Calculated properties

## MnNi2Rh3 (space group Cmmm)
r²SCAN results
Ni NQCC (absolute value): 1.96 MHz
highest nuclear quadrupole resonance frequency of nickel: 0.984 MHz

## MgNiRuGa (space group Pmmm)
r²SCAN results
Ni NQCC (absolute value): 5.61 MHz
highest nuclear quadrupole resonance frequency of nickel: 3.13 MHz
electric field gradient V_zz at Ru: 2.49 ×10²¹ V/m²
EFG asymmetry parameter η at the Ru site: 0.41
Ru NQCC (absolute value): 27.7 MHz
highest nuclear quadrupole resonance frequency of ruthenium: 8.06 MHz

## Au11PdBa (space group No. 12)
r²SCAN results
Pd NQCC (absolute value): 91.9 MHz
highest nuclear quadrupole resonance frequency of palladium: 26.2 MHz

## CrTa2Ti (space group No. 123)
r²SCAN results
Ta NQCC (absolute value): 251 MHz
highest nuclear quadrupole resonance frequency of tantalum: 53.9 MHz
electric field gradient V_zz at Cr: 0.44 ×10²¹ V/m²
EFG asymmetry parameter η at the Cr site: 0.00
Cr NQCC (absolute value): 1.60 MHz
highest nuclear quadrupole resonance frequency of chromium: 0.798 MHz

## InAgPd3Sr (space group No. 187)
r²SCAN results
In NQCC (absolute value): 314 MHz
highest nuclear quadrupole resonance frequency of indium: 52.3 MHz

## AlAu6Mn2 (space group No. 136)
r²SCAN results
Al NQCC (absolute value): 2.74 MHz
highest nuclear quadrupole resonance frequency of aluminum: 0.750 MHz

## FeLiKCl4 (space group No. 4)
r2SCAN+U+rVV10 results
Li NQCC (absolute value): 0.027 MHz
highest nuclear quadrupole resonance frequency of lithium: 0.014 MHz
electric field gradient V_zz at Fe: 17.7 ×10²¹ V/m²
EFG asymmetry parameter η at the Fe site: 0.26

## PaS2Cl (space group No. 63)
r2SCAN+rVV10 results
Cl NQCC (absolute value): 18.6 MHz
highest nuclear quadrupole resonance frequency of chlorine: 9.28 MHz